Computed values

According to HSE06, CaLa2Ag6 (space group P6/mmm) has a theoretical energy band gap of 0.00 eV.